DFT results

Q: What does r²SCAN+D3(BJ) give for C₃H₉ClSi (P2₁/m) (remark: doubtful)?
A: The orientationally averaged effective hole mass (harmonic average) is 2.039 m₀.

Q: What does r²SCAN+rVV10 give for C₃H₆CrN₂O₆ (P2₁/m) (under biaxial strain of -2.25% in the (001) plane)?
A: The calculated band gap is 1.54 eV.

Task: estimate the WC result for TaNbPt (P4/nmm).
Answer: DOS within ~0.2 eV of EF 0.787 states/eV per atom

Q: What does DFT-HSE06 give for InGa₃PBi₃ (Pmm2) (remark: doubtful: it includes the strain energy of another functional's geometry)?
A: The formation energy from the elements is -0.07 eV atom⁻¹.

Q: What does HSE06+D3 give for octafluoronaphthalene (C₁₀F₈)?
A: The calculated band gap is 4.08 eV.

Q: What does DFT-r2SCAN give for PdNiGe₂ (P2₁/m) (-3.6% [001] uniaxial strain)?
A: The d_max from Pd to its first coordination shell is 2.902 angstrom and the strain averaged over the two transverse directions is 1.337 %.

Q: What does PBEsol+SOC give for Mn₂CoNi₃ (Cmmm)?
A: The magnetization M is 1.35 μB per atom.

Task: estimate the DFT-PBEsol result for Pt₄CuZn₃ (I4/mmm).
Answer: cell volume per atom 13.8 Å^3/atom

Task: estimate the DFT-r2SCAN result for ZrNiSi₃ (Cmmm) (pressurized to 12 GPa).
Answer: d_max from Si to its first coordination shell 2.302 angstrom and volume change -6.538 %

Q: What does PET-OMAD-S (machine-learned potential) give for La₃GeS₂ (C2/m) (atomic ordering with C2/m symmetry)?
A: The cell volume per atom is 26.5 Å^3/atom.

Task: estimate the TASK result for Ga₂BPAs₂ (Imm2).
Answer: orientationally averaged effective hole mass (harmonic average) 0.200 m₀

Task: estimate the PET-OMat-S (machine-learned potential) result for CuYS₂ (P4̄m2) (remark: doubtful: the cell is unstable against strain in DFT).
Answer: isotropic shear modulus μ (Hill approximation) 4.52 GPa, Young's modulus E in the Hill approximation 13.21 GPa, elastic constant C11 97.19 GPa, elastic constant C12 49.51 GPa, elastic constant C13 52.96 GPa and elastic constant C33 55.42 GPa

Q: What does DFT-PBEsol give for CeGa (Cmcm) (+2% biaxial strain in the (001) plane, other dimensions held)?
A: The calculated band gap is 0.00 eV.

Q: What does DFT-r2SCAN give for LiLuRhSb (F4̄3m)?
A: The elastic constant C44 is 75.16 GPa, the Hill-averaged Poisson ratio is 0.280, the polycrystalline longitudinal sound velocity is 4.385 km s⁻¹, the transverse sound velocity vt of the polycrystalline aggregate is 2.425 km s⁻¹ and the Debye temperature ΘD from the average sound velocity is 310.4 K.

Task: estimate the DFT-r2SCAN result for CdMg₃S₃Se (Amm2).
Answer: theoretical density 3.103 g/cc, mean nearest-neighbour (NN) spacing 2.481 angstrom, a-axis length 4.084 angstrom, lattice parameter b 8.196 angstrom, unit-cell parameter c 11.52 angstrom and average of the 4 shortest interatomic distances from the Mg site 2.482 angstrom

Task: estimate the BEEF-vdW result for TaW₂Al (Fm3̄m).
Answer: formation energy from the elements 0.13 eV atom⁻¹

Q: What does PET-OMAD-S (machine-learned potential) give for TiSiC₂ (P6₃mc)?
A: The formation energy from the elements is -0.09 eV atom⁻¹.

Q: What does DFT-PBEsol give for K2GeCl6 (I4/m)?
A: The cell volume per atom is 25.5 Å^3/atom.

Q: What does DFT-HSE06 give for IrCo₃ (Imm2) (under biaxial strain of +0.8% in the (001) plane)?
A: The DOS within ~0.2 eV of EF is 0.357 states/eV per atom, the spin polarisation in the vicinity of the Fermi level is -22.18 % and the highest spin magnetic moment among all atomic sites is 2.115 Bohr magnetons.

Task: estimate the DFT-HSE06 result for LaGd₃Cd₁₂ (P6̄m2) (remark: doubtful: it includes the strain energy of another functional's geometry).
Answer: formation energy from the elements -0.29 eV atom⁻¹

Task: estimate the EAM (force field) result for FeCo3Ni (P21/m) (remark: without LO-TO splitting).
Answer: highest phonon wavenumber at q = 0 (without LO–TO splitting) 312 1/cm

Task: estimate the DFT-HSE06 result for Hf₃C₂N (P3̄m1) (remark: without LO-TO splitting).
Answer: highest phonon wavenumber at q = 0 (without LO–TO splitting) 674 1/cm

Task: estimate the rVV10 result for C10H8Cl2F2N2Pt (P-1) (at 1 GPa) (remark: without LO-TO splitting).
Answer: highest phonon wavenumber at q = 0 (without LO–TO splitting) 3167 1/cm

Q: What does DFT (LDA) give for FeNi₂Se₄ (C2/m) (spin spiral, turn angle 120°)?
A: The DOS within ~0.4 eV of EF is 0.842 states/eV per atom and the highest spin magnetic moment among all atomic sites is 0.144 Bohr magnetons.